We ran r2SCAN on the 24 In atoms in amorphous phase of InGaZnO4 (3 K/ps quench) (defect-free quenched configuration #2) (remark: such values missed their lab check, which had only other elements; a learned potential made the glass) and found that its mean absolute ¹¹⁵In NQCC (C_Q) over all In nuclei is 213 MHz, its mean absolute value of C_Q (e²qQ/h) for ¹¹⁵In in the 10 InO5 polyhedra is 208 MHz and its mean absolute value of C_Q (e²qQ/h) for ¹¹⁵In in the 11 InO6 polyhedra is 198 MHz.